DFT results

| Crystal | Symmetry | Case | Functional | Remark | Result |
|---|---|---|---|---|---|
| cubic ZrPdCuIn | F-43m | on the lattice of TiPdCuIn | PET-OMat-S (machine-learned potential) | - | shear modulus (Hill average) 50.47 GPa; Young's modulus (Hill average) 138.6 GPa; elastic constant C11 210.0 GPa; elastic constant C12 166.9 GPa; elastic constant C44 88.18 GPa; Poisson's ratio (Hill average) 0.373 |
| orthorhombic Ag12Sn3Au | Fmm2 | - | PET-MAD-S 1.6 (machine-learned potential) | - | shear modulus (Hill average) 23.12 GPa; Young's modulus (Hill average) 63.32 GPa; Poisson's ratio (Hill average) 0.369; longitudinal speed of sound in a polycrystal 3.281 km/s; transverse speed of sound in a polycrystal 1.493 km/s; elastic Debye temperature 189.5 K |
| trigonal SiP4Se7 | P-3m1 | - | r2SCAN+rVV10 | - | shear modulus (Hill average) 25.74 GPa; Young's modulus (Hill average) 64.89 GPa; elastic constant C11 122.6 GPa; elastic constant C12 47.16 GPa; elastic constant C13 19.82 GPa; elastic constant C33 46.18 GPa |
| rhombohedral In4Ga3P6Sb | R3m | - | SevenNet-l3i5 (machine-learned potential) | - | shear modulus (Hill average) 34.66 GPa; Young's modulus (Hill average) 87.21 GPa; elastic constant C11 109.7 GPa; elastic constant C12 37.83 GPa; elastic constant C13 33.45 GPa; elastic constant C33 112.3 GPa |
| orthorhombic UIrSi2 | Immm | - | PET-OMat-S (machine-learned potential) | - | shear modulus (Hill average) 54.35 GPa; Young's modulus (Hill average) 145.4 GPa; Poisson's ratio (Hill average) 0.338; longitudinal speed of sound in a polycrystal 4.411 km/s; transverse speed of sound in a polycrystal 2.181 km/s; elastic Debye temperature 279.8 K |
| orthorhombic PbZn2O3 | Immm | on the lattice of BaZn2O3 | r2SCAN meta-GGA | - | shear modulus (Hill average) 39.58 GPa; Young's modulus (Hill average) 106.0 GPa; Poisson's ratio (Hill average) 0.339; longitudinal speed of sound in a polycrystal 4.492 km/s; transverse speed of sound in a polycrystal 2.218 km/s |
| rhombohedral BaSrSbBr | R3m | on the lattice of BaSrSbI | r2SCAN meta-GGA | - | shear modulus (Hill average) 4.24 GPa; Young's modulus (Hill average) 11.65 GPa; elastic constant C11 33.24 GPa; elastic constant C12 13.55 GPa; elastic constant C13 6.81 GPa |
| W4N3 | Cmmm | - | PET-MAD-S 1.6 (machine-learned potential) | - | shear modulus (Hill average) 109.8 GPa; Young's modulus (Hill average) 296.1 GPa; Poisson's ratio (Hill average) 0.349; longitudinal speed of sound in a polycrystal 5.312 km/s; transverse speed of sound in a polycrystal 2.558 km/s; elastic Debye temperature 385.1 K |
| hexagonal TiPdAl | P63/mmc | - | PET-OMat-S (machine-learned potential) | - | shear modulus (Hill average) 48.25 GPa; Young's modulus (Hill average) 129.6 GPa; elastic constant C11 247.1 GPa; elastic constant C12 110.8 GPa; elastic constant C13 77.59 GPa; elastic constant C33 219.2 GPa |
| ZrSb2O6F2 | P-3m1 | - | SevenNet-0+D3(BJ) (machine-learned potential) | - | shear modulus (Hill average) 24.91 GPa; Young's modulus (Hill average) 63.72 GPa; elastic constant C11 148.8 GPa; elastic constant C12 73.66 GPa; elastic constant C13 29.61 GPa; elastic constant C33 30.10 GPa |
| orthorhombic IrAsTe | Pmn21 | - | vdW-DF2 | - | shear modulus (Hill average) 59.34 GPa; Young's modulus (Hill average) 147.2 GPa; Poisson's ratio (Hill average) 0.240; longitudinal speed of sound in a polycrystal 4.311 km/s; transverse speed of sound in a polycrystal 2.521 km/s; elastic Debye temperature 291.0 K |
| La4Sn2O | I4/mmm | - | MACE-MPA-0 (machine-learned potential) | - | shear modulus (Hill average) 26.31 GPa; Young's modulus (Hill average) 67.53 GPa; elastic constant C11 96.44 GPa; elastic constant C12 36.79 GPa; elastic constant C13 30.32 GPa; elastic constant C33 82.19 GPa |
| Hf3Pt | Pm-3n | - | SevenNet-l3i5 (machine-learned potential) | - | shear modulus (Hill average) 33.64 GPa; Young's modulus (Hill average) 94.12 GPa; elastic constant C11 219.2 GPa; elastic constant C12 123.3 GPa; elastic constant C44 26.44 GPa; Poisson's ratio (Hill average) 0.399 |
| Cd2HgZn2Te5 | I-4m2 | - | PET-MAD-S 1.6+D3(BJ) (machine-learned potential) | - | shear modulus (Hill average) 16.85 GPa; Young's modulus (Hill average) 44.83 GPa; elastic constant C11 70.24 GPa; elastic constant C12 23.03 GPa; elastic constant C13 37.31 GPa; elastic constant C33 59.96 GPa |
| monoclinic Nb2Mo5 | C2/m | - | MACE-MPA-0 (machine-learned potential) | - | shear modulus (Hill average) 101.0 GPa; Young's modulus (Hill average) 271.3 GPa; Poisson's ratio (Hill average) 0.343; longitudinal speed of sound in a polycrystal 6.608 km/s; transverse speed of sound in a polycrystal 3.232 km/s; elastic Debye temperature 426.1 K |
| trigonal ordered Hg0.375Zn0.625S0.75Te0.25 | P3m1 | - | Stillinger-Weber (force field) | - | shear modulus (Hill average) 30.87 GPa; Young's modulus (Hill average) 83.03 GPa; elastic constant C11 148.7 GPa; elastic constant C12 76.76 GPa; elastic constant C13 59.88 GPa; elastic constant C33 121.2 GPa |
| hexagonal Ta4CdC2As | P-6m2 | - | SevenNet-0 (machine-learned potential) | - | shear modulus (Hill average) 54.12 GPa; Young's modulus (Hill average) 147.2 GPa; elastic constant C11 259.7 GPa; elastic constant C12 148.3 GPa; elastic constant C13 129.1 GPa; elastic constant C33 250.0 GPa |
| orthorhombic Cd2Al | Immm | - | PET-MAD-S 1.6 (machine-learned potential) | - | shear modulus (Hill average) 12.06 GPa; Young's modulus (Hill average) 34.13 GPa; Poisson's ratio (Hill average) 0.415; longitudinal speed of sound in a polycrystal 3.436 km/s; transverse speed of sound in a polycrystal 1.312 km/s; elastic Debye temperature 163.5 K |
| WAu7 | Fm-3m | - | PET-OMat-S (machine-learned potential) | - | shear modulus (Hill average) 17.19 GPa; Young's modulus (Hill average) 49.68 GPa; elastic constant C11 168.1 GPa; elastic constant C12 142.8 GPa; elastic constant C44 21.12 GPa; Poisson's ratio (Hill average) 0.445 |
| monoclinic ordered PtSi0.25Ge0.75 | Pm | - | MACE-MPA-0 (machine-learned potential) | - | shear modulus (Hill average) 48.21 GPa; Young's modulus (Hill average) 131.1 GPa; Poisson's ratio (Hill average) 0.359; longitudinal speed of sound in a polycrystal 4.107 km/s; transverse speed of sound in a polycrystal 1.924 km/s; elastic Debye temperature 254.0 K |
| cubic NpN2 | Fm-3m | - | PET-OMat-S (machine-learned potential) | - | shear modulus (Hill average) 83.21 GPa; Young's modulus (Hill average) 222.5 GPa; elastic constant C11 421.7 GPa; elastic constant C12 131.1 GPa; elastic constant C44 56.26 GPa; Poisson's ratio (Hill average) 0.337 |
| rhombohedral Sr3BiO6 | R-3 | - | MACE-MPA-0 (machine-learned potential) | - | shear modulus (Hill average) 34.64 GPa; Young's modulus (Hill average) 88.93 GPa; elastic constant C11 135.8 GPa; elastic constant C12 55.93 GPa; elastic constant C13 36.57 GPa; elastic constant C33 99.18 GPa |
| tetragonal GdYIn2Al4 | P4/mmm | - | MACE-MPA-0 (machine-learned potential) | - | shear modulus (Hill average) 44.26 GPa; Young's modulus (Hill average) 107.6 GPa; elastic constant C11 109.1 GPa; elastic constant C12 40.52 GPa; elastic constant C13 39.12 GPa; elastic constant C33 112.2 GPa |
| tetragonal AgIn3As2S2 | P-4m2 | - | DFT (PBEsol) | - | shear modulus (Hill average) 20.02 GPa; Young's modulus (Hill average) 54.02 GPa; elastic constant C11 97.09 GPa; elastic constant C12 34.89 GPa; elastic constant C13 50.39 GPa; elastic constant C33 72.78 GPa |
| Ag2Cu3CoSn2 | Pm | - | PET-OMat-S (machine-learned potential) | - | shear modulus (Hill average) 27.49 GPa; Young's modulus (Hill average) 75.37 GPa; Poisson's ratio (Hill average) 0.371; longitudinal speed of sound in a polycrystal 3.808 km/s; transverse speed of sound in a polycrystal 1.726 km/s; elastic Debye temperature 230.8 K |
| InAl4NP4 | R3m | - | PET-OMat-S (machine-learned potential) | - | shear modulus (Hill average) 29.99 GPa; Young's modulus (Hill average) 80.24 GPa; elastic constant C11 112.0 GPa; elastic constant C12 74.64 GPa; elastic constant C13 47.93 GPa; elastic constant C33 183.1 GPa |
| hexagonal Zr4SnC2Se | P-6m2 | - | MACE-MPA-0 (machine-learned potential) | - | shear modulus (Hill average) 88.57 GPa; Young's modulus (Hill average) 221.2 GPa; elastic constant C11 255.8 GPa; elastic constant C12 84.15 GPa; elastic constant C13 93.68 GPa; elastic constant C33 266.7 GPa |
| HfNb4 | C2/m | - | PET-OMAD-S (machine-learned potential) | - | shear modulus (Hill average) 21.41 GPa; Young's modulus (Hill average) 60.95 GPa; Poisson's ratio (Hill average) 0.423; longitudinal speed of sound in a polycrystal 4.009 km/s; transverse speed of sound in a polycrystal 1.461 km/s; elastic Debye temperature 187.7 K |
| trigonal CdZn2Se2Te | P3m1 | - | SevenNet-l3i5 (machine-learned potential) | - | shear modulus (Hill average) 17.79 GPa; Young's modulus (Hill average) 47.43 GPa; elastic constant C11 72.88 GPa; elastic constant C12 33.59 GPa; elastic constant C13 31.63 GPa; elastic constant C33 88.17 GPa |
| monoclinic CaMnCl4 | P2/m | - | rev-vdW-DF2 | - | shear modulus (Hill average) 10.65 GPa; Young's modulus (Hill average) 27.16 GPa; largest spin moment on one atom 4.437 μB; Poisson's ratio (Hill average) 0.275 |
| trigonal ordered Hg0.125Zn0.875S0.75Se0.25 | P3m1 | - | Stillinger-Weber (force field) | - | shear modulus (Hill average) 28.83 GPa; Young's modulus (Hill average) 77.44 GPa; elastic constant C11 119.0 GPa; elastic constant C12 61.65 GPa; elastic constant C13 61.28 GPa; elastic constant C33 135.2 GPa |
| Sc4CoPt3 | Pmm2 | - | MACE-MPA-0 (machine-learned potential) | doubtful: it relaxed to a cell whose proportions differ from the given one's by over 8% | shear modulus (Hill average) 24.13 GPa; Young's modulus (Hill average) 66.80 GPa; Poisson's ratio (Hill average) 0.385; longitudinal speed of sound in a polycrystal 3.728 km/s; transverse speed of sound in a polycrystal 1.615 km/s; elastic Debye temperature 205.4 K |